Calculated properties

Cr_Mo in free-standing monolayer 2H-MoS2 / HSE06 (remark: such sites, shapes and spins missed their lab check) / nearest-neighbor distance of the Cr atom (to S) in the +1 charge state 2.32 Å / Bader (QTAIM) charge of the Cr atom, q = +1 1.23 e / nearest-neighbor distance of the Cr atom (to S) in the 0 charge state 2.33 Å / Bader (QTAIM) charge of the Cr atom, q = 0 1.22 e / nearest-neighbor distance of the Cr atom (to S) in the -1 charge state 2.30 Å / Bader (QTAIM) charge of the Cr atom, q = -1 1.25 e
zinc-blende Si0.5Ge0.5, B–vacancy complex (BGe–VSi), an ordered alloy, charge -1, spin 1, about C3v symmetry, nucleus: Si with 4 Ge at 2.40 to 2.41 Å, 6.17 Å from the atom with the most spin, mean of 3 alike / HSE06 (remark: the ground state is unsure; the isotropic part lacks core polarization) / isotropic ²⁹Si hyperfine parameter A_iso -4.84 MHz / A_dip(²⁹Si) (A∥ = A_iso + 2A_dip) -0.69 MHz
Si3H8 adsorbed on Si-terminated C54-TiSi2(111) precovered with 8.8 Br per nm², 1.36 nm² cell / RPBE//rev-vdW-DF2 (remark: the same calculation in rev-vdW-DF2 missed its lab check on clean surfaces; the surface itself rearranges; the layer rearranges into a lower form than its reference; it may split as it lands; the search may have missed a lower arrangement of the layer; may include a further rebuilding of the surface; the layer is metastable) / surface binding energy of the adsorbate, E_b (negative if bound) 0.18 eV
BPSG with an atomic ratio B:P:Si = 3:2:14 (modeled as Si28B6P4O75), reaction P-O + H2 → P-H + H-O of one molecule with one P-O bond, P–O scission at a site chosen as representative, 1.56 Å bond, target P bound to 4 O, leaving-group O shared by 1 P and 1 Si with a bridging angle of 147° / r2SCAN on r2SCAN+rVV10 geometries (remark: the same calculation in r2SCAN+rVV10 missed its lab check on reaction energies; the glass is a bond-switching model) / energy of reaction from the separated gas molecule and glass, negative when energetically favored 0.26 eV
clean Ru(0001) surface, surface Ru atom (bonded to 9 Ru, and to Nb of the adsorbate; 0.1 Å below the adsorbate-free surface's top heavy atom) beside intact adsorbed NbCl5, adsorbate coverage of 0.99 per nm² / r2SCAN+rVV10 / min. Ru-Ru bond distance 2.54 Å / largest bond length d(Ru–Ru) 2.76 Å / Ru–Nb bond length to the adsorbate 2.47 Å
a-SiO2 (4.1 OH/nm²), band of the umbrella of CH3 bonded to N (2 modes per cell) at the reacting site after the step O-H* + O-Hf(NEtMe)3* → (O)2Hf(NEtMe)2* + HNEtMe (earlier: Hf(NEtMe)4 binds at O-H and loses NEtMe as HNEtMe), A_cell = 1.5 nm² / r2SCAN+rVV10 (remark: such values missed their lab check in r2SCAN+rVV10; one small patch, and a learned potential made the glass; the product may have lower forms) / intensity-weighted band centre (harmonic) 1443 cm-1
m-zirconium oxide, O–O complex (O_i–O_i), charge +2, atom: O with 2 O at 1.46 to 1.50 Å and 2 Zr at 2.31 to 2.55 Å, part of the defect / PBEsol ΔSCF on r2SCAN geometries (remark: such values missed their lab check; less sure, as charge may have moved towards the hole) / O 1s XPS chemical shift vs. the mean of all oxygen sites in the defect-free crystal 5.06 eV
monoclinic gallia, Ta at the Ga position (TaGa), ground-state configuration in each charge state / HSE06 (remark: not checked against measurements) / relaxation volume of the defect with charge +2, electron chemical potential at the VBM 6.1 Å³ / relaxation volume in charge state +2 with the Fermi level at the conduction band minimum 20.9 Å³ / slope of defect formation energy vs. (001) biaxial tensile strain, charge state +2, Fermi level at VBM -82 meV/% / first derivative of the defect formation energy with respect to tensile strain, [100] uniaxial stress, q = +2, Fermi level pinned at the top of the valence band 3 meV/%
fcc-Al(100) + 1 F adatom/cell, slab cell with in-plane area A = 128 Å^2 / r2SCAN + Boltzmann transport (remark: this method missed its lab check) / 1 - p (0 for a specular surface) 0.166 / one surface's contribution to (ρ − ρ_0)d in a thick film 1.88 μΩ cm nm / per-defect diffuse scattering cross section 11.7 Å² / added resistivity × thickness versus the clean surface, scaled to one defect per nm² 1.33 μΩ cm nm
(2×1)-reconstructed Si(100) carrying one H on every dimer atom, etch step Cl2(g) → Cl (on a further Si and a further Si) + Cl (on a further Si), with the surface's Si-Si parted (the first reaction of Cl2 near the Si-Si back bond of (*Si)SiCl3; once the site has reacted with 2 HCl), A = 1.18 nm² per surface cell / rev-vdW-DF2//r2SCAN+rVV10 (remark: r2SCAN+rVV10 missed its lab check on barriers; a lower path may exist; another bond may react more easily) / activation barrier relative to the adsorbed state 0.30 eV / relative energy of the transition state, with the separated reactants as zero 0.05 eV / activation energy of the reverse reaction 0.66 eV / max_(i<j) (E_j − E_i) along the reaction path 0.30 eV
LuPd2Si2 (I4/mmm) / RPBE / lattice constant a 4.1424 Å / c-axis lattice parameter 10.0346 Å
isolated neutral Mn–Au diatomic system, most stable electronic state found, E = 0 for the dissociated atoms / scalar-relativistic MP2 (remark: not checked against measurements) / interatomic potential at 1.3 Å 42.22 eV / interatomic potential at 1.4 Å 28.01 eV / interatomic potential at 1.5 Å 18.44 eV / interatomic potential at 1.6 Å 11.23 eV / interatomic potential at 1.8 Å 3.193 eV / interatomic potential at 2 Å -0.357 eV
4H-carborundum (P63mc), C–Ti complex (CSi–TiSi), 4H polytype, charge 0, C1 symmetry, local vibrational mode: the 3rd highest of 5 found about its light atoms, in a phonon gap / RPBE at r2SCAN's lattice (remark: its lab check passed, but had no case like this; the defect has a further local mode, which wasn't calculated) / mode frequency (harmonic) 707 cm-1
gaseous NbF2Cl3⁻, doublet, anion of: trichlorodifluoroniobium / ωB97X-D3(BJ) / charge on the Nb atom from Hirshfeld population analysis (HPA) 0.68 e / q_Hirshfeld per F atom -0.28 e / minimum Hirshfeld atomic charge q(Cl) -0.40 e / Hirshfeld charge of the most positive chlorine atom -0.31 e / integrated spin density on the Nb atom (Hirshfeld partitioning) 0.81 / integrated spin density on each F atom (Hirshfeld partitioning) 0.01
dissociation of GeFBr2 into GeBr2 and F in the gas phase / B2GP-PLYP-D3(BJ)//ωB97X-D3(BJ) (remark: not checked against measurements) / energy required to break the bond at T = 0 K 3.25 eV
amorphous InGaZnO4 with 6.9 OH per nm², reaction O-H* + Ru(EtCp)2 → O-Ru(EtCp)* + EtCpH (Ru(EtCp)2 = bis(ethylcyclopentadienyl)ruthenium) at a full inhibitor layer of (dimethylamino)trimethylsilane (bound by SiMe3(NMe2) + H* → SiC3H9* + C2H7N; 3.4 per nm²), less one molecule per cell,, 1.16 nm² cell, gas at 10 Pa / transition-state theory on rev-vdW-DF2//r2SCAN+rVV10 (remark: not checked against measurements; one patch of a glass that a learned potential made; the slab has a lower form; with estimated vibrations) / log₁₀ of the net reaction rate per surface site (s⁻¹) at 150 °C, side reactions ignored -44.1 / log₁₀ of the net reaction rate per surface site (s⁻¹) at 250 °C, side reactions ignored -36.0 / log₁₀ of the net reaction rate per surface site (s⁻¹) at 350 °C, side reactions ignored -30.5
amorphous Si3N4, surface groups: 4.3 NH2/nm² + 4.3 NH/nm², reaction PH3 → PH2* + H* (with the H going to the surface's N, opening one of the surface's Si-N bonds), slab cell with a surface area of 1.16 nm² / r2SCAN+rVV10 (remark: this method missed its lab check on barriers; an unconfirmed saddle; its edge-sharing tetrahedra may be unusually reactive; one patch of a glass that a learned potential made; the saddle may be that of another motion; the slab has a lower form) / activation energy from the adsorbed state 1.04 eV / transition-state level, with the zero of energy at the separated reactants 0.71 eV
C11b MoSi2(110)/Cl/C11b MoSi2(110) junction with 11.3 Cl atoms/nm², stack order bottom → top, close-packed rows ∥ / PBEsol + Landauer transport (remark: the same calculation in r2SCAN missed its lab check on sharp joins of pure metals; an idealized interface; sensitive to the cell, as the crystal has few channels) / spin-up channel area-specific resistance 170 fΩ m² / AR_↓ 153 fΩ m²
hcp calcium metal / r2SCAN (remark: not checked against measurements) / A_FS (sum of spin-up and spin-down) 18.6 Å⁻² / average Fermi velocity 5.13 ×10⁵ m/s / g(E_F), electronic density of states per atom at the Fermi level 1.20 states/(eV atom)
the gas-phase dissociative electron attachment e⁻ + CF3CO → CF3C⁻ + O, parent molecule: trifluoroacetyl radical / B2GP-PLYP-D3(BJ)//ωB97X-D3(BJ) (remark: not checked against measurements) / thermodynamic threshold energy at 0 K 5.51 eV
interstitial H in amorphous In-Ga-Zn oxide (In:Ga:Zn = 1:4:1) / HSE06 (relaxed in HSE06) (remark: a learned potential made the glass; not checked against measurements; in r2SCAN it would probably ionise first at some sites; a larger cell would probably lower r2SCAN's barrier at some sites) / σ(E_m,min) over sites, metal-bound H → OH, q = -1 0.42 eV
the gas-phase reaction GaEt → Ga + Et / a collision-limit estimate on CCSD(T)//PBE0-D3(BJ) (remark: not checked against measurements) / log10 of the upper-bound first-order rate constant (s⁻¹) in the high-pressure limit at 200 °C -9.6 / log10 of the upper-bound first-order rate constant (s⁻¹) in the high-pressure limit at 300 °C -5.1 / log10 of the upper-bound first-order rate constant (s⁻¹) in the high-pressure limit at 400 °C -1.9
GaSb (F-43m), 90° Shockley partial, Burgers vector 1/6⟨112⟩, line along ⟨110⟩, glide plane (111), core structure: glide set, with the single-period reconstruction, dipole array with cores 21 Å apart / r2SCAN (remark: not checked against measurements) / minimum relative change in atomic Voronoi volume at the Sb core, relative to bulk -5.2 % / maximum Voronoi volumetric strain of an atom at the Sb core, relative to bulk 6.3 %
amorphous Al2O3 with 7.2 OH per nm², reaction O-H* + Mo(NMe2)4 → O-Mo(NMe2)3* + HNMe2 (Mo(NMe2)4 = tetrakis(dimethylamido)molybdenum) at a full inhibitor layer of (dimethylamino)trimethylsilane (bound by SiMe3(NMe2) + H* → SiC3H9* + C2H7N; 2.7 per nm²), less one molecule per cell,, 1.11 nm² cell / optB88-vdW//r2SCAN+rVV10 (remark: not checked against measurements; its electronic state is in doubt; one patch of a glass that a learned potential made; the slab has a lower form) / transition-state level, with the zero of energy at the separated reactants 0.00 eV / activation energy from the adsorbed state 1.18 eV / shift of the transition-state energy by the inhibitor, inhibited less uninhibited surface, each at its best site 1.23 eV
elementary step NbBr5(ads) + H(ads) → NbBr4(ads) + HBr(ads) on the Si-terminated (10-12) surface of NbSi2 / rev-vdW-DF2 (remark: this method puts whole depositions too far uphill) / ΔE_rxn (species adsorbed separately) 0.79 eV
bare W(110), reaction Mo(C6H6)2 → C12H11Mo* + H* (by C-H scission) at a full inhibitor layer of acetic acid (bound by AcOH → C2H3O2* + ½ H2; 7.4 per nm²), 1.48 nm² cell, gas at 10 Pa / transition-state theory on rev-vdW-DF2//r2SCAN+rVV10 (remark: not checked against measurements; from a constrained structure, not a true saddle; the inhibitors move aside, over an unknown barrier; with estimated vibrations) / decadic logarithm of the rate coefficient in s⁻¹ for reaction out of the adsorbed state at 250 °C -53.1
gas-phase formation of MoO2BrCl and HBr from MoO2Br2 and HCl by protonolysis / transition-state theory with Eckart tunneling on r2SCAN-D4//ωB97X-D3(BJ) (remark: the same calculation in ωB97M-V missed its lab check on rates) / log10 of the high-pressure-limit rate constant (cm³ molecule⁻¹ s⁻¹) at 100 °C -19.8 / log10 of the high-pressure-limit rate constant (cm³ molecule⁻¹ s⁻¹) at 200 °C -18.4 / log10 of the high-pressure-limit rate constant (cm³ molecule⁻¹ s⁻¹) at 300 °C -17.4 / log10 of the high-pressure-limit rate constant (cm³ molecule⁻¹ s⁻¹) at 400 °C -16.8
reactant complex of the gas-phase ligand exchange Ni(CH2CHCH2)Cp + Zn(C2H5)2 → Ni(C2H5)Cp + Zn(CH2CHCH2)(C2H5), in the singlet electronic state / ωB97X-D3(BJ) / d(Zn–C) for the bond formed by the reaction 3.01 Å / Mayer bond index of the Zn-C bond that the reaction creates 0.04
Ga-doped polar orthorhombic Hf0.5Zr0.5O2 (Pca2₁) with Ga on 12.5% of cation sites and charge-compensating vacancies on 3.12% of O sites, film orientation (001), -2% biaxial strain, Hf14Zr14Ga4O62 simulation cell, one quasi-random structure / HSE06 on r2SCAN+rVV10 geometries (remark: not checked against measurements) / calculated energy band gap (counting any defect levels) 5.39 eV
the aqueous cleavage of the B-F bond of [B(OH)3-F]⁻ by OH⁻, 3 further explicit waters, etchant at 1 mol/L, dissociative path / ωB97M-V/C-PCM//B3LYP-D4 (remark: this method missed its lab check; the change with temperature is unreliable; continuum solvation is poor at so high a charge) / log10(k_Eyring/s⁻¹) per bond at 80 °C with 1 mol/L etchant 3.5
clean Si(001)-2×1 with one P atom just underneath the site, reaction SiH4(g) → SiH3* + H* (dissociative adsorption) at the two atoms of one dimer (bare Si and bare Si), lateral cell area of 2.36 nm² / RPBE//r2SCAN+rVV10 (remark: r2SCAN+rVV10 missed its lab check on barriers) / activation barrier relative to the adsorbed state 0.30 eV / ΔE‡ measured from the infinitely separated reactants 0.39 eV / activation energy of the reverse reaction 2.10 eV / ΔE‡_overall, largest rise from any state to a subsequent one 0.39 eV
polar orthorhombic (Pca21) HfO2 with Ba on 3.12% of the cation sites and compensating vacancies on 1.56% of the O sites, clamped to the polar phase's (111) plane at 0% biaxial strain, in its own lowest orientation, one quasi-random Hf31BaO63 cell / HSE06 on r2SCAN+rVV10 geometries (remark: not checked against measurements) / total energy relative to the ferroelectric orthorhombic (Pca2_1) film 0.0 meV per formula unit